At the r²SCAN level, AgIn3Sn2 (Cmmm) shows a calculated band-gap energy (incl. SOC) of 0.00 eV. According to r2SCAN+rVV10, Li3Pb2PaSe6 (C2/m) has an effective mass of holes at 9° to the a-axis of 0.23 mₑ, a hole eff. mass (b direction) of 0.78 mₑ and a mh at 9° to the (001) plane normal of 1.3 mₑ. According to HSE06, YbThGe2O7 (C2) has a calculated bandgap energy of 0.91 eV. According to HSE06, K3Mo4O13F·3H2O (P-1) has a calculated bandgap energy of 4.75 eV. At the r2SCAN+U level, Cu2PdO4 (C2/m) shows a per-atom electron population of the occupied Cu(3d) states of 9.2, a centre of gravity of the occupied Cu 3d states with respect to the top of the valence band of -4.17 eV, a per-atom electron population of the occupied Pd(4d) states of 7.9, a centre of gravity of the occupied Pd 4d states with respect to the top of the valence band of -4.46 eV, a per-atom electron population of the occupied O(2p) states of 5.0 and a centre of gravity of the occupied O 2p states with respect to the top of the valence band of -4.08 eV. According to r2SCAN+U shifted to the HSE06 gap, Ca2AlMoO5 (Cc) has a RI (long-wavelength limit) of 1.97, a high-frequency dielectric constant ε∞ of 3.88, an index of refraction n for 589 nm light of 2.03, a birefringence in the long-wavelength limit of 0.080, a double refraction for 589 nm light of 0.102 and a threshold energy for direct absorption of 1 per micrometer of 3.33 eV. According to HSE06, Mg2Sc3VS8 (R-3m) has a calculated bandgap energy of 2.12 eV. According to r²SCAN, MgCoCrS4 (Imma) has an electron density-of-states effective mass of 1.6 mₑ, a conduction-band effective DOS at 300 K of 5.3e+19 per cm³, an energy separation to the next conduction band of the same spin of 0.00 eV, a hole effective mass of 4.4 mₑ, a density of states effective mass of holes of 7.1 mₑ and a NV (300 K) of 4.7e+20 per cm³. At the r²SCAN level, Lu4Os7Ge6 (Im-3m) shows a net spin magnetisation including spin-orbit coupling of 0.00 μB per formula unit. According to r²SCAN, La3Ir2Zn3 (Cmcm) has a minimum iridium–zinc bond distance d_min of 2.59 Å, a minimum lanthanum–zinc bond distance d_min of 3.00 Å and a minimum lanthanum–iridium bond distance d_min of 3.03 Å. At the r²SCAN level, Sc4GaCSb (Cmcm) shows a per-atom electron population of the occupied Sc(3d) states of 1.8, an occupied Sc 3d band centre relative to EF of -2.34 eV, a per-atom electron population of the occupied Ga(4s) states of 1.3, an occupied Ga 4s band centre relative to EF of -6.20 eV, a per-atom electron population of the occupied Ga(4p) states of 2.9 and an occupied Ga 4p band centre relative to EF of -1.44 eV. According to r²SCAN, Sr3Pd4Zn4 (I-43m) has a PDOS(EF) of strontium 4d orbitals per eV per atom of Sr of 0.92, a PDOS(EF) of palladium 4d orbitals per eV per atom of Pd of 0.21 and a PDOS(EF) of zinc 3d orbitals per eV per atom of Zn of 0.011. At the r²SCAN level, V2Co21B6 (Fm-3m) shows a mean atomic volume of 9.6 A^3/atom. According to r2SCAN+U, FeTaO4 (Cmmm) has an avg. Bader charge (Fe) of 2.00 e, an avg. Bader charge (Ta) of 3.04 e and an avg. Bader charge (O) of -1.26 e. According to r²SCAN, Pt7CuGe2 (I4/mmm) has a per-atom electron population of the occupied Pt(5d) states of 9.0, an occupied Pt 5d band centre relative to EF of -3.37 eV, a per-atom electron population of the occupied Cu(3d) states of 9.7, an occupied Cu 3d band centre relative to EF of -2.11 eV, a per-atom electron population of the occupied Ge(4s) states of 1.4 and an occupied Ge 4s band centre relative to EF of -10.11 eV. At the HSE06 level, CrRu3Ir12 (P4/mmm) shows a calculated bandgap energy of 0.00 eV. According to r²SCAN, TmMoO4F (P2_1/c) has a mh* at 20° from [101] of 2.0 mₑ, a hole eff. mass (b direction) of 2.6 mₑ and a mh* at 5° from [10−1] of 22 mₑ. According to r2SCAN+U, Bi2NiTiO6 (R3) has an ab-plane hole mass of 2.4 mₑ and a hole effective mass along c of 12 mₑ. At the r²SCAN level, SrPt5 (P6/mmm) shows a per-atom electron population of the occupied Pt(5d) states of 9.0 and an occupied Pt 5d band centre relative to EF of -3.15 eV. According to r²SCAN, Ta3Mn8In (P3m1) has a calculated bandgap energy of 0.00 eV. According to r²SCAN, Mg2NiSn2 (C2/m) has a per-atom electron population of the occupied Ni(3d) states of 9.0, an occupied Ni 3d band centre relative to EF of -1.90 eV, a per-atom electron population of the occupied Sn(5s) states of 1.6, an occupied Sn 5s band centre relative to EF of -7.68 eV, a per-atom electron population of the occupied Sn(5p) states of 3.4 and an occupied Sn 5p band centre relative to EF of -3.12 eV. At the r²SCAN level, NaCrHfS4 (P2/m) shows a site-averaged Cr spin moment (incl. induced contributions) of 3 Bohr magnetons. At the r²SCAN level, Y5Sc4Pd4 (I4/m) shows a second-order elastic constant C16 of 3.0 GPa. At the r²SCAN level, InNb3(PO4)6 (R3) shows a bulk modulus B of 58 GPa.